When N on P's site next to Si on Ga's site in zinc-blende GaP (F-43m) (in its lowest form at each charge) is calculated with r2SCAN (remark: the pair may not be bound; not checked against measurements), the ΔV_rel (q = +1, E_F = E_V) is -24.6 Å^3, the relaxation volume ΔV_rel of the +1 charge state, Fermi energy at the conduction band edge is -27.6 Å^3, the change in formation energy per unit tensile biaxial strain in the (001) plane for charge state +1 with the Fermi level at the valence band maximum is 155 meV/%, the dE_f/dε for uniaxial stress ∥ [110] (ε > 0 in tension, q = +1, E_F = E_VBM, min. over orientations) is 70 meV/% and the strain coefficient of the formation energy (tension positive) for uniaxial loading along [110] with free lateral relaxation, most positive over orientations, charge +1, Fermi level at E_V is 82 meV/%.
When a complex of Ag replacing Zr and a vacancy on the Zr sublattice in rock-salt ZrN (Fm-3m) (at the lowest point of the migration energy curve) is calculated with PBEsol (remark: a rival form or path lies close; not checked against measurements), the defect relaxation volume is -1.2 Å^3.
When a Zr substitutional in C (Fd-3m) (lowest-energy configuration for each charge state) is calculated with HSE06, the ΔV_rel (q = -1, E_F = E_V) is 16.3 Å^3, the relaxation volume ΔV_rel of the -1 charge state, Fermi energy at the conduction band edge is 15.5 Å^3, the lowest (most negative or least positive) strain derivative of the formation energy among defect orientations, (001) biaxial tension, charge state -1, Fermi level at the valence band maximum is -886 meV/%, the upper bound over defect orientations of the formation energy change per unit tensile biaxial strain in the (001) plane, charge -1, Fermi level at VBM is -759 meV/%, the dE_f/dε for uniaxial stress ∥ [110] (ε > 0 in tension, q = -1, E_F = E_VBM, min. over orientations) is -439 meV/% and the strain coefficient of the formation energy (tension positive) for uniaxial loading along [110] with free lateral relaxation, most positive over orientations, charge -1, Fermi level at E_V is -376 meV/%.
When Cu replacing Al in zinc-blende AlAs (F-43m) (lowest-energy configuration for each charge state) is calculated with HSE06 (remark: the spin is unsure; not checked against measurements), the defect relaxation volume for q = 0 is -3.1 Å^3, the biaxial strain coefficient of the defect formation energy ((001) plane, tensile positive), lowest value over all orientations, charge state 0 is -17 meV/%, the maximum dE_f/dε over defect orientations for biaxial tensile strain in the (001) plane, charge state 0 is 31 meV/%, the rate of change of the formation energy with uniaxial-stress tensile strain along [110], q = 0, lowest value over orientations is -42 meV/% and the maximum ∂E_form/∂ε over orientations, uniaxial tension along [110] with lateral relaxation, charge state 0 is 25 meV/%.
We ran r2SCAN on a complex of Ca replacing Al and Ge replacing Al in wurtzite AlN (lowest-energy configuration for each charge state) (remark: not checked against measurements) and found that its defect relaxation volume for q = 0 is 12.8 Å^3, its formation energy sensitivity to equibiaxial tensile strain in the (001) plane for the defect with charge 0, ∂E_form/∂ε is -291 meV/%, its rate of change of the formation energy with uniaxial-stress tensile strain along [100], q = 0, lowest value over orientations is -114 meV/% and its maximum ∂E_form/∂ε over orientations, uniaxial tension along [100] with lateral relaxation, charge state 0 is -99 meV/%.
We ran DD-r²SCAN on a complex of Sr replacing Hf and W replacing Hf in ordered Hf0.5Zr0.5O2 (Pc) (ordered phase of the alloy, minimum-energy defect configuration at each q) (remark: not checked against measurements) and found that its defect relaxation volume for q = 0 is 8.9 Å^3, its formation energy sensitivity to equibiaxial tensile strain in the (001) plane for the defect with charge 0, ∂E_form/∂ε is -174 meV/% and its formation energy change per unit tensile strain under [100] uniaxial stress, defect charge 0 is -54 meV/%.
We ran r2SCAN on a complex of an interstitial N atom and a vacancy on the Al sublattice in Al3Zr (Pm-3m) and found that its Ω_rel (supercell size: 216 sites) is 3.8 Å^3, its shortest defect–Al distance is 1.91 Å, its d(N–vac) is 2.21 Å and its Q_Bader(N), defect atom is -2.50 e.
When a complex of an Au substitutional and an interstitial F atom in Si-I (lowest-energy configuration for each charge state) is calculated with r2SCAN, the ΔV_rel (q = +1, E_F = E_V) is 15.2 Å^3, the relaxation volume ΔV_rel of the +1 charge state, Fermi energy at the conduction band edge is 12.4 Å^3, the lowest (most negative or least positive) strain derivative of the formation energy among defect orientations, (001) biaxial tension, charge state +1, Fermi level at the valence band maximum is -133 meV/%, the upper bound over defect orientations of the formation energy change per unit tensile biaxial strain in the (001) plane, charge +1, Fermi level at VBM is -108 meV/%, the dE_f/dε for uniaxial stress ∥ [110] (ε > 0 in tension, q = +1, E_F = E_VBM, min. over orientations) is -117 meV/% and the strain coefficient of the formation energy (tension positive) for uniaxial loading along [110] with free lateral relaxation, most positive over orientations, charge +1, Fermi level at E_V is 16 meV/%.
We ran DD-r²SCAN on a complex of an Al substitutional and an interstitial O atom in α-Ge (lowest-energy configuration for each charge state) and found that its ΔV_rel (q = -1, E_F = E_V) is 15.8 Å^3, its relaxation volume ΔV_rel of the -1 charge state, Fermi energy at the conduction band edge is 8.0 Å^3, its lowest (most negative or least positive) strain derivative of the formation energy among defect orientations, (001) biaxial tension, charge state -1, Fermi level at the valence band maximum is -97 meV/%, its upper bound over defect orientations of the formation energy change per unit tensile biaxial strain in the (001) plane, charge -1, Fermi level at VBM is -94 meV/%, its dE_f/dε for uniaxial stress ∥ [110] (ε > 0 in tension, q = -1, E_F = E_VBM, min. over orientations) is -82 meV/% and its strain coefficient of the formation energy (tension positive) for uniaxial loading along [110] with free lateral relaxation, most positive over orientations, charge -1, Fermi level at E_V is -12 meV/%.
We ran r2SCAN on an interstitial W atom in baddeleyite-type HfO2 (lowest-energy configuration for each charge state) (remark: not checked against measurements) and found that its ΔV_rel (q = +2, E_F = E_V) is 13.9 Å^3, its relaxation volume ΔV_rel of the +2 charge state, Fermi energy at the conduction band edge is 15.7 Å^3, its change in formation energy per unit tensile biaxial strain in the (001) plane for charge state +2 with the Fermi level at the valence band maximum is -156 meV/% and its dE^f/dε under [100] uniaxial tension, charge state +2, E_F = E_V is -21 meV/%.
We ran DD-r²SCAN on a complex of C replacing O and C replacing Si in alpha-quartz SiO2 (lowest-energy configuration for each charge state) (remark: depends on the cell's size; not checked against measurements) and found that its defect relaxation volume for q = 0 is -6.6 Å^3, its formation energy sensitivity to equibiaxial tensile strain in the (001) plane for the defect with charge 0, ∂E_form/∂ε is 114 meV/%, its rate of change of the formation energy with uniaxial-stress tensile strain along [100], q = 0, lowest value over orientations is 11 meV/% and its maximum ∂E_form/∂ε over orientations, uniaxial tension along [100] with lateral relaxation, charge state 0 is 103 meV/%.
We ran RPBE on a Mn-vacancy complex in alpha-Ti (at the lowest point of the migration energy curve) (remark: a rival form or path lies close; the same calculation in PBEsol missed its lab check) and found that its defect relaxation volume is -10.3 Å^3.
When a complex of C replacing Al and Ge replacing Al in corundum (Al2O3) (lowest-energy configuration for each charge state) is calculated with HSE06 (remark: not checked against measurements), the defect relaxation volume for q = 0 is 1.4 Å^3, the formation energy sensitivity to equibiaxial tensile strain in the (001) plane for the defect with charge 0, ∂E_form/∂ε is 30 meV/% and the formation energy change per unit tensile strain under [100] uniaxial stress, defect charge 0 is 10 meV/%.
We ran r2SCAN on B migration by the interstitial mechanism in MoP (P-6m2) (at the highest saddle for diffusion along [001], B next to 3 Mo and 3 P) (remark: rough, from a coarse k-mesh) and found that its defect relaxation volume is 7.3 Å^3.
We ran r2SCAN on an interstitial Br atom in cubic CaF2 (at the lowest point of the migration energy curve) (remark: not checked against measurements) and found that its ΔV_rel (q = +1, E_F = E_V) is 33.7 Å^3 and its relaxation volume ΔV_rel of the +1 charge state, Fermi energy at the conduction band edge is 44.5 Å^3.
When C on Si's site next to Mg on Si's site in β-Si3N4 (P63/m) (in its lowest form at each charge) is calculated with r2SCAN (remark: not checked against measurements), the ΔV_rel (q = -2, E_F = E_V) is 5.4 Å^3, the relaxation volume ΔV_rel of the -2 charge state, Fermi energy at the conduction band edge is 0.8 Å^3, the change in formation energy per unit tensile biaxial strain in the (001) plane for charge state -2 with the Fermi level at the valence band maximum is -182 meV/%, the dE_f/dε for uniaxial stress ∥ [100] (ε > 0 in tension, q = -2, E_F = E_VBM, min. over orientations) is -155 meV/% and the strain coefficient of the formation energy (tension positive) for uniaxial loading along [100] with free lateral relaxation, most positive over orientations, charge -2, Fermi level at E_V is 70 meV/%.
We ran HSE06 on B on Si's site next to S on C's site in 4H-SiC (P63mc) (in its lowest form at each charge) (remark: not checked against measurements) and found that its ΔV_rel (q = +1, E_F = E_V) is 2.2 Å^3, its relaxation volume ΔV_rel of the +1 charge state, Fermi energy at the conduction band edge is 2.6 Å^3, its change in formation energy per unit tensile biaxial strain in the (001) plane for charge state +1 with the Fermi level at the valence band maximum is -102 meV/%, its dE_f/dε for uniaxial stress ∥ [100] (ε > 0 in tension, q = +1, E_F = E_VBM, min. over orientations) is -50 meV/% and its strain coefficient of the formation energy (tension positive) for uniaxial loading along [100] with free lateral relaxation, most positive over orientations, charge +1, Fermi level at E_V is -20 meV/%.
When the bound P–vacancy pair, with the vacancy on the Si site, in ZrSi2 (Cmcm) (lowest in energy of the symmetry-distinct Si sites, P coordination: 2 Si + 6 Zr) is calculated with r2SCAN (remark: rough, from a coarse k-mesh), the defect relaxation volume is -1.3 Å^3.
We ran r2SCAN on Sb replacing Ga in ZB GaAs (lowest-energy configuration for each charge state) and found that its ΔV_rel (q = +1, E_F = E_V) is 18.9 Å^3, its relaxation volume ΔV_rel of the +1 charge state, Fermi energy at the conduction band edge is 36.6 Å^3, its change in formation energy per unit tensile biaxial strain in the (001) plane for charge state +1 with the Fermi level at the valence band maximum is -98 meV/% and its dE^f/dε under [110] uniaxial tension, charge state +1, E_F = E_V is -48 meV/%.
We ran HSE06 on a complex of Cl replacing O and a vacancy on the O sublattice in rutile GeO2 (P42/mnm) (at the lowest point of the migration energy curve) (remark: the pair may not be bound; a rival form or path lies close; not checked against measurements) and found that its ΔV_rel (q = +3, E_F = E_V) is 16.4 Å^3 and its relaxation volume ΔV_rel of the +3 charge state, Fermi energy at the conduction band edge is 41.8 Å^3.
When a complex of Ag replacing Ta and a vacancy on the Ta sublattice in WC-type TaN (at the lowest point of the migration energy curve) is calculated with RPBE (remark: not checked against measurements), the defect relaxation volume is -0.6 Å^3.
When Cr replacing Zn in zincite (ZnO) (lowest-energy configuration for each charge state) is calculated with HSE06 (remark: not checked against measurements), the ΔV_rel (q = +2, E_F = E_V) is 5.6 Å^3, the relaxation volume ΔV_rel of the +2 charge state, Fermi energy at the conduction band edge is 10.8 Å^3, the change in formation energy per unit tensile biaxial strain in the (001) plane for charge state +2 with the Fermi level at the valence band maximum is -88 meV/% and the dE^f/dε under [100] uniaxial tension, charge state +2, E_F = E_V is -25 meV/%.
When a complex of Si replacing Al and a vacancy on the O sublattice in rhombohedral perovskite LaAlO3 (lowest-energy configuration for each charge state) is calculated with r2SCAN (remark: rough, as the host's stress is far from linear; the pair may not be bound; not checked against measurements), the ΔV_rel (q = +3, E_F = E_V) is -1.0 Å^3, the relaxation volume ΔV_rel of the +3 charge state, Fermi energy at the conduction band edge is -3.9 Å^3, the change in formation energy per unit tensile biaxial strain in the (001) plane for charge state +3 with the Fermi level at the valence band maximum is 49 meV/%, the dE_f/dε for uniaxial stress ∥ [100] (ε > 0 in tension, q = +3, E_F = E_VBM, min. over orientations) is -6 meV/% and the strain coefficient of the formation energy (tension positive) for uniaxial loading along [100] with free lateral relaxation, most positive over orientations, charge +3, Fermi level at E_V is 20 meV/%.
When a complex of F replacing N and a vacancy on the Ga sublattice in wurtzite GaN (lowest-energy configuration for each charge state) is calculated with HSE06 (remark: not checked against measurements), the ΔV_rel (q = -1, E_F = E_V) is 4.8 Å^3, the relaxation volume ΔV_rel of the -1 charge state, Fermi energy at the conduction band edge is -1.3 Å^3, the change in formation energy per unit tensile biaxial strain in the (001) plane for charge state -1 with the Fermi level at the valence band maximum is -82 meV/%, the dE_f/dε for uniaxial stress ∥ [100] (ε > 0 in tension, q = -1, E_F = E_VBM, min. over orientations) is -29 meV/% and the strain coefficient of the formation energy (tension positive) for uniaxial loading along [100] with free lateral relaxation, most positive over orientations, charge -1, Fermi level at E_V is -27 meV/%.
We ran DD-r²SCAN on a complex of N replacing O and a Si-on-Hf antisite in zircon-type HfSiO4 (lowest-energy configuration for each charge state) (remark: not checked against measurements) and found that its ΔV_rel (q = +1, E_F = E_V) is -9.6 Å^3, its relaxation volume ΔV_rel of the +1 charge state, Fermi energy at the conduction band edge is -5.7 Å^3, its change in formation energy per unit tensile biaxial strain in the (001) plane for charge state +1 with the Fermi level at the valence band maximum is 359 meV/%, its dE_f/dε for uniaxial stress ∥ [100] (ε > 0 in tension, q = +1, E_F = E_VBM, min. over orientations) is 147 meV/% and its strain coefficient of the formation energy (tension positive) for uniaxial loading along [100] with free lateral relaxation, most positive over orientations, charge +1, Fermi level at E_V is 192 meV/%.
When a complex of an interstitial Cl atom and a vacancy on the Ti sublattice in Ti5Si3 (P63/mcm) (V_Ti(6g)) is calculated with r2SCAN, the Ω_rel (supercell size: 192 sites) is 7.8 Å^3, the shortest defect–Ti distance is 2.39 Å and the d(Cl–vac) is 2.12 Å.
When a complex of La replacing Zr and Y replacing Zr in ZrSiO4 (I41/amd) (lowest-energy configuration for each charge state) is calculated with HSE06 (remark: not checked against measurements), the ΔV_rel (q = -1, E_F = E_V) is 26.0 Å^3 and the relaxation volume ΔV_rel of the -1 charge state, Fermi energy at the conduction band edge is 21.6 Å^3.
We ran r2SCAN on interstitial Br in TiSi (Pnma) (another low site, Br takes a site of Si and pushes that atom out, Br next to 5 Ti and 2 Si, host Si displaced off the lattice sites, 0.59 Å from the nearest ideal Si site) (remark: rough, from a coarse k-mesh) and found that its defect relaxation volume is 28.0 Å^3.
When diffusion of interstitial F in Ta2C (P-3m1) ((001) in-plane diffusion, highest-lying saddle configuration, fluorine neighboured by 3 Ta and 1 C) is calculated with r2SCAN (remark: rough, from a coarse k-mesh), the defect relaxation volume is 9.5 Å^3.
We ran r2SCAN on a complex of an interstitial C atom and a vacancy on the Mo sublattice in Al8Mo3 (C2/m) (vacancy on the 4i Mo site, in a hole beside the vacant site, cell with β = 101°) and found that its Ω_rel (supercell size: 220 sites) is 3.6 Å^3, its shortest defect–Al distance is 2.00 Å and its d(C–vac) is 2.10 Å.
We ran r2SCAN on F on O's site next to Ge on Zr's site in monoclinic ZrO2 (P21/c) (in its lowest form at each charge) (remark: not checked against measurements) and found that its ΔV_rel (q = -1, E_F = E_V) is 9.2 Å^3, its relaxation volume ΔV_rel of the -1 charge state, Fermi energy at the conduction band edge is 9.1 Å^3, its change in formation energy per unit tensile biaxial strain in the (001) plane for charge state -1 with the Fermi level at the valence band maximum is -85 meV/% and its dE^f/dε under [100] uniaxial tension, charge state -1, E_F = E_V is -82 meV/%.
We ran HSEsol on a complex of In replacing Sn and Sb replacing Sn in tetragonal rutile SnO2 (lowest-energy configuration for each charge state) (remark: not checked against measurements) and found that its ΔV_rel (q = +1, E_F = E_V) is 2.0 Å^3 and its relaxation volume ΔV_rel of the +1 charge state, Fermi energy at the conduction band edge is 10.6 Å^3.